Calculated properties

[PBEsol] Lu2ScAlO6 (C2/m, no. 12): polycrystalline shear wave velocity = 3.037 km s⁻¹, Debye temperature from elastic constants = 455.8 K